DFT results

r2SCAN+rVV10 gives LaPuNIBr$_{2}$ (space group C2/m, no. 12) a hole effective mass along b of 8.1 m0. r²SCAN gives BaHf(BO$_{3}$)$_{2}$ (space group R$\bar{3}$, no. 148) a hole effective mass in the ab plane of 2.5 m0 and a hole mass parallel to the c-axis of 12 m0. r²SCAN predicts that Tl$_{2}$SrCr$_{2}$O$_{8}$ (space group R$\bar{3}$m, no. 166) has a hole effective mass in the ab plane of 1.5 m0 and a hole mass parallel to the c-axis of 2.5 m0. r2SCAN+rVV10 gives K3La3CeS8 (space group R-3m) a hole effective mass in the ab plane of 2.8 m0 and a hole mass parallel to the c-axis of 14 m0. r2SCAN+rVV10 gives Tl3Bi2InS6 (space group C2/m) a m$_{h}$* (8° from c*) of 0.54 m0, a hole band mass in a direction inclined at 8° to [100] of 1.1 m0 and a hole effective mass along b of 1.1 m0. r2SCAN+rVV10 predicts that C$_{22}$H$_{32}$Na$_{2}$O$_{16}$ (space group P$\bar{1}$, no. 2) has a hole effective mass along a direction 24° from [110] of 35 m0. r2SCAN+U gives Tl$_{3}$Co$_{2}$PaO$_{6}$ (space group C2/m, no. 12) a m$_{h}$* (2° from c*) of 1.2 m0, a hole effective mass along b of 1.2 m0 and a hole band mass in a direction inclined at 2° to [100] of 1.5 m0. r2SCAN+U+rVV10 predicts that FeAlO$_{2}$Cl$_{2}$ (space group Pmm2, no. 25) has an effective hole mass parallel to a of 0.48 m0 and a hole mass parallel to the c-axis of 16 m0. r2SCAN+rVV10 gives K2NpCl6 (space group C2/m) a hole effective mass along b of 13 m0, a valence-band hole effective mass at an angle of 8° to the reciprocal axis a* of 19 m0 and a hole effective mass at 8° from the c axis of 26 m0. r2SCAN+rVV10 predicts that NaPbNpBr$_{6}$ (space group P$\bar{3}$1c, no. 163) has a hole mass parallel to the c-axis of 21 m0. r²SCAN predicts that RuS$_{2}$ (space group Pnnm, no. 58) has a hole mass parallel to the c-axis of 0.78 m0, an effective hole mass parallel to a of 0.81 m0 and a hole effective mass along b of 1.1 m0. r2SCAN+U predicts that ScCr$_{2}$VO$_{6}$ (space group R3, no. 146) has a hole effective mass in the ab plane of 9.3 m0 and a hole mass parallel to the c-axis of 15 m0. r2SCAN+rVV10 predicts that C10H8AgN3O2 (space group P2/c) has a hole effective mass along b of 0.82 m0 and a hole effective mass at 8° from the c axis of 10 m0. r2SCAN+U predicts that CaMn6SiO12 (space group I41/acd) has a hole effective mass in the ab plane of 3.4 m0 and a hole mass parallel to the c-axis of 2.5 m0. r²SCAN predicts that CdP$_{2}$O$_{6}$ (space group C2/c, no. 15) has a hole mass parallel to the c-axis of 2.2 m0, a hole effective mass along b of 2.5 m0 and a hole effective mass along a* of 16 m0. r²SCAN gives LaScS$_{3}$ (space group Pnma, no. 62) a hole effective mass along b of 0.43 m0, an effective hole mass parallel to a of 0.44 m0 and a hole mass parallel to the c-axis of 1.7 m0.